Crystal  Symmetry  System  Functional  VBM depth below vacuum [eV]
Ga2MoO6  P42/mnm  (110) surface  r2SCAN  7.65